According to PBEsol, a rutile-type TiO₂–GeO₂ superlattice with (101) interfaces (alternating 2 and 2 cation planes, relaxed to zero stress, space group P21/c, ideal rutile axes, single-domain response at constant strain and 0 K) (remark: the same calculation in r2SCAN+rVV10 missed its lab check; undoped rutile TiO2 comes out much too soft) has a smallest principal value of the zero-frequency dielectric tensor of 24.6, an intermediate principal component of the diagonalized static dielectric tensor of 29.6 and an ε_static (largest eigenvalue) of 39.2. According to LDA, anatase TiO2 with 2 Nd for Ti and 1 O vacancy in 16 formula units (lowest arrangement found, stress-free, space group Pm, the ideal anatase cell's axes a ≤ b, single domain at 0 K and fixed strain) (remark: the same calculation in r2SCAN+rVV10 missed its lab check; the anatase cell is partly reconstructed; a very soft mode makes the permittivity uncertain along one axis; functionals give different space groups; the cell is polar, so this may be a frozen ferroelectric's response) has a smallest principal value of the zero-frequency dielectric tensor of 23.0, an intermediate principal component of the diagonalized static dielectric tensor of 36.5 and an ε_static (largest eigenvalue) of 107. According to LDA, Ti-site co-substituted SrTiO₃ perovskite (1 In + 1 Nb, 8-f.u. cell) (lowest-energy configuration found, zero stress, space group P1, pseudocubic axes a ≤ b ≤ c, single-domain response at 0 K and constant strain) (remark: the same calculation in r2SCAN+rVV10 missed its lab check; a very soft mode makes the permittivity uncertain along one axis; functionals disagree over twofold along one direction; the cell is polar, so this may be a frozen ferroelectric's response; omits the quantum motion that keeps real SrTiO3 non-polar) has a smallest principal value of the zero-frequency dielectric tensor of 81.8, an intermediate principal component of the diagonalized static dielectric tensor of 235 and an ε_static (largest eigenvalue) of 1300. According to LDA, defective BaTiO₃ in the perovskite structure with 1 O vacancy and 1 Ti-site Mg per 8 f.u. (minimum-energy arrangement among those tried, cell and ions relaxed to zero stress, Cm, pseudocubic directions a ≤ b ≤ c, single-domain state, fixed cell, 0 K) (remark: the same calculation in r2SCAN+rVV10 missed its lab check; the cell is polar, so this may be a frozen ferroelectric's response) has a smallest principal value of the zero-frequency dielectric tensor of 51.1, an intermediate principal component of the diagonalized static dielectric tensor of 164 and an ε_static (largest eigenvalue) of 198. At the LDA level, Y-substituted anatase TiO₂ with 2 Y on the Ti sublattice and 1 vacancy on the O sublattice per 24 f.u. (lowest-energy configuration located, no residual stress, space group Pm, ideal anatase a ≤ b, single domain, 0 K, constant-strain (clamped) conditions) (remark: the same calculation in r2SCAN+rVV10 missed its lab check; a very soft mode makes the permittivity uncertain along one axis; functionals disagree over twofold along one direction) shows a smallest principal value of the zero-frequency dielectric tensor of 24.0, an intermediate principal component of the diagonalized static dielectric tensor of 47.0 and an ε_static (largest eigenvalue) of 212. According to PBEsol, a (111) superlattice of perovskite CaTiO3 and CaZrO3 (2 and 2 cation planes in turn, stress-free, space group Pc, pseudocubic axes a ≤ b ≤ c, single domain at 0 K and fixed strain) (remark: the same calculation in r2SCAN+rVV10 missed its lab check; r2SCAN+rVV10 overestimates undoped CaTiO3's permittivity) has a smallest principal value of the zero-frequency dielectric tensor of 75.3, an intermediate principal component of the diagonalized static dielectric tensor of 95.8 and an ε_static (largest eigenvalue) of 113. According to PBEsol, perovskite-structured SrZrO₃ with 1 vacancy on the Sr sublattice and 1 on the O sublattice per 8 f.u. (most favorable arrangement found, cell and ions relaxed, space group Pm, pseudo-cubic axes with a ≤ b ≤ c, monodomain fixed-strain response at 0 K) (remark: the same calculation in r2SCAN+rVV10 missed its lab check; the cell is polar, so this may be a frozen ferroelectric's response) has a smallest principal value of the zero-frequency dielectric tensor of 26.6, an intermediate principal component of the diagonalized static dielectric tensor of 33.4 and an ε_static (largest eigenvalue) of 33.6. According to PBEsol, a rutile-type TiO₂–HfO₂ superlattice with (101) interfaces (1 and 3 cation planes in turn, stress-free, space group Pc, the ideal rutile cell's axes, single domain at 0 K and fixed strain) (remark: the same calculation in r2SCAN+rVV10 missed its lab check; the cell is polar, so this may be a frozen ferroelectric's response; undoped rutile TiO2 comes out much too soft) has a smallest principal value of the zero-frequency dielectric tensor of 28.3, an intermediate principal component of the diagonalized static dielectric tensor of 34.4 and an ε_static (largest eigenvalue) of 36.6. At the LDA level, perovskite-type SrHfO₃ in which tin replaces 4 of the hafnium atoms in 8 formula units (single stress-free SQS, space group P1̄, pseudocubic axes a ≤ b ≤ c, single-domain response at 0 K and constant strain) (remark: the same calculation in r2SCAN+rVV10 missed its lab check) shows a smallest principal value of the zero-frequency dielectric tensor of 19.0, an intermediate principal component of the diagonalized static dielectric tensor of 20.4 and an ε_static (largest eigenvalue) of 22.0.